Compound  Space group  Method  Volume [Å³ per atom]
AlB4Sb3As2  R3m  SCAN  18.1